| crystal | system | method | remark | N_contacts/A for Ti(film)–Sr(electrode) [per nm²] | length of the shortest contact between titanium in the film and strontium in the electrode [angstrom] | average Ti(film)–Sr(electrode) bond length [angstrom] | N_contacts/A for Pb(film)–Sr(electrode) [per nm²] | length of the shortest contact between lead in the film and strontium in the electrode [angstrom] | average Pb(film)–Sr(electrode) bond length [angstrom] |
|---|---|---|---|---|---|---|---|---|---|
| tetragonal-phase (P4mm) PbTiO3(001) with SrO-terminated SrRuO3(001) top and bottom contacts shorted together | 17 cation planes thick, ending in TiO2, cubic perovskite SrRuO3 strained to fit the film, abrupt single-domain model, with Nb in place of all the outermost cations at its top interface, polarized away from the top interface, reached by spontaneous reversal from the opposite polarity, at the interface that the polarization points toward | r2SCAN+rVV10 | not checked against measurements; the film reconstructed here | 26.6 | 3.44 | 3.44 | 6.6 | 4.00 | 4.00 |